DFT results

We ran DFT (PBE) on Pb2ZnS2Se in Cm (remark: doubtful: the cell's symmetry or starting geometry may have kept it from a lower structure) and found that its average Zn-site bond length (6 nearest neighbors) is 2.803 Å. We ran DFT (PBEsol) on ZnReS4 in P2/m and found that its average Zn-site bond length (6 nearest neighbors) is 2.491 Å.